Compound & Symmetry & Theory & Result \\
\hline
Cl$_{4}$InTlZn & P2$_{1}$/m & r2SCAN+rVV10 & calculated minimum direct band gap 3.44 eV; calculated band gap with SOC 3.10 eV \\
KTlBa2I6 & R3 & r2SCAN+rVV10 & minimum barium–iodine bond distance d$_{min}$ 3.41 Å; minimum potassium–iodine bond distance d$_{min}$ 3.44 Å; minimum thallium–iodine bond distance d$_{min}$ 3.46 Å \\